We ran DFT-r2SCAN on Sc substituting for Al at the Σ5 (210)[001] symmetric tilt grain boundary in L1_2-Al3Sc (substituting on the most compressed Al site, one antisite atom per 1.12 nm²) (remark: not checked against measurements) and found that its segregation energy from a substitutional site in bulk Al3Sc (negative if bound) is -0.26 eV.